Q: What does r2SCAN meta-GGA give for an In atom (bonded to 5 O and 1 H; to 6 O without the defect; 1.95 Å from the defect) at an O vacancy holding one H (charge +1; as H on metal; the missing O was bonded to 2 In and 1 Ga; nearest metals In at 2.1 Å, In at 2.2 Å, Ga at 2.9 Å, Zn at 3.8 Å and Zn at 4.1 Å) in InGaZnO4 in a low-density amorphous state at 5.53 g/cm³ (remark: not checked against measurements; a learned potential made the glass; without the cell's charged background, about 0.2 eV higher per unit of positive charge; with the core hole its sign may differ)?
A: The initial-state In 1s binding-energy shift (relative to its element's mean in the defect-free film) is 0.14 eV and the initial-state In 1s binding-energy shift (relative to the same atom without the defect) is 0.19 eV.